Calculated properties

bare GaAs(001)-c(4×4) (β structure), neutral Al atom on Ga's site, cell cross-section 1.28 nm² parallel to the surface | r2SCAN+rVV10 (remark: this method missed its lab check) | segregation energy from the ninth atomic layer to the third atomic layer (negative if favourable): 0.02 eV | segregation energy from the ninth atomic layer to the fifth atomic layer (negative if favourable): -0.01 eV | segregation energy from the ninth atomic layer to the seventh atomic layer (negative if favourable): 0.00 eV
gas-phase abstraction Sc(MeCp)3 + H → Sc(cyclo[C(CH2)CHCHCHCH])(MeCp)2 + H2 | r2SCAN-D4//ωB97X-D3(BJ) (remark: the same calculation in ωB97M-V missed its lab check on activation energies) | enthalpy barrier at 298 K with respect to the free reactants on the doublet potential energy surface: -12.1 kJ/mol
AlNi in Pm-3m, No. 221, Ni-on-Al antisite | r2SCAN meta-GGA | relaxation volume V$_{rel}$ calculated with a supercell of 216 lattice sites: -3.0 Å3 | distance from the point-defect atom to the closest nickel atom: 2.50 Å | Q$_{Bader}$(Ni), defect atom: -0.22 e
HfZrO4 in Pc, Ga on Hf's site, polar orthorhombic phase, Hf and Zr in alternate (001) planes, charge -2, spin 1/2, about C1 symmetry, nucleus: O with 2 Zr at 2.11 to 2.17 Å, 1 Hf at 2.18 Å and 1 Ga at 2.28 Å, 2.28 Å from the atom with the most spin | HSE06 hybrid DFT (remark: this charge is never the stable one) | ¹⁷O isotropic hyperfine coupling constant: -84.1 MHz | A$_{dip}$(¹⁷O) (A∥ = A$_{iso}$ + 2A_dip): -5.68 MHz | ¹⁷O quadrupolar coupling constant C$_Q$: 0.73 MHz | electric field gradient asymmetry parameter: 0.75 | Voronoi spin population of the atom: 0.057 electrons | spin-up minus spin-down s occupation in the atom's PAW sphere: 0.009 electrons